Calculations on ordered Cd0.8Hg0.2S (11-20) (space group R3m) (4.2 Å film) with PET-OMat-S+D3(BJ) (machine-learned potential) yield an E_surf of 0.44 J/m2. With PBEsol, we obtain for Ca2 H6 Os1 (111) (space group Fm-3m) (16.5 Å film) an E_surf of 0.59 J/m2. Calculations on the (110) surface of ZrSiO4 (space group F-43m) (5.8 Å film) with r2SCAN (remark: doubtful: it includes the strain energy of another functional's geometry) yield an E_surf of 1.49 J/m2. With vdW-DF-C09, we obtain for the (100) surface of SrAg2Si2 (space group I4/mmm) (8.8 Å film) (remark: doubtful: it includes the strain energy of another functional's geometry) an E_surf of 1.33 J/m2. Calculations on B1 C1 Nb2 Ta2 (10-10) (space group P-3m1) (10.8 Å film) with rev-vdW-DF2 (remark: doubtful: it includes the strain energy of another functional's geometry) yield an E_surf of 3.44 J/m2. Calculations on ordered Si1.5Ge0.5C (010) (space group Cc) (15.1 Å film) with PBEsol yield an E_surf of 1.50 J/m2. Calculations on Co1 Ge2 Ni1 Si2 (11-20) (space group R3m) (7.8 Å film) with PET-OMat-S (machine-learned potential) yield an E_surf of 1.14 J/m2. With SevenNet-l3i5 (machine-learned potential), we obtain for ordered Ga0.2Al0.8As (11-20) (space group R3m) (4.1 Å film) an E_surf of 0.55 J/m2. With PBE, we obtain for Cl1 O1 P1 Sb2 (100) (space group P4/nmm) (5.8 Å film) (remark: doubtful: it includes the strain energy of another functional's geometry) an E_surf of 0.30 J/m2. Calculations on the (110) surface of chalcopyrite CuGaSe2 (space group I-42d) (4.0 Å film) with PBE (remark: doubtful: it includes the strain energy of another functional's geometry) yield an E_surf of 0.24 J/m2. With PBEsol, we obtain for rocksalt yttrium antimonide (001) (space group Fm-3m) (9.2 Å film) an E_surf of 0.65 J/m2. With PBE, we obtain for ordered InP0.5Sb0.5 (11-20) (space group P3m1) (6.7 Å film) an E_surf of 0.35 J/m2.